Simulation summary

| Compound | Case | Functional | Remark | ΔE_B(O 1s, initial state) with respect to the pristine-film O average [eV] | O 1s binding energy shift without final-state effects, relative to the same atom in the absence of the defect [eV] |
|---|---|---|---|---|---|
| reduced-density amorphous InGaZnO4 (ρ = 4.75 g cm⁻³) | O atom (bonded to 1 In and 2 Zn; 3.16 Å from the defect) at interstitial H (charge -1; as H on metal; nearest metals Zn at 1.7 Å, In at 2.2 Å, In at 2.2 Å, Ga at 2.9 Å and In at 3.3 Å) | r2SCAN | not checked against measurements; a learned potential made the glass; usually not the lowest form at this charge; includes a lasting rearrangement of the glass; without the cell's charged background, about 0.2 eV higher per unit of positive charge; with the core hole its sign may differ | -0.49 | -0.21 |